Computed values

HSE06 + transition-state theory with r2SCAN prefactors predicts that interstitial H in amorphous InGaZnO4 of low density (5.24 g/cm³) (168-atom sample no. 2) (remark: a learned potential made the glass; the activation energy is too high, to judge by measurements) has a trap-limited defect diffusivity at 100 °C as log10(D in cm²/s), E_F at the CBM, trapping in charge state -1 of -16.0, a trap-limited defect diffusivity at 200 °C as log10(D in cm²/s), E_F at the CBM, trapping in charge state -1 of -13.2, a trap-limited defect diffusivity at 300 °C as log10(D in cm²/s), E_F at the CBM, trapping in charge state -1 of -11.3 and a trap-limited defect diffusivity at 400 °C as log10(D in cm²/s), E_F at the CBM, trapping in charge state -1 of -10.0.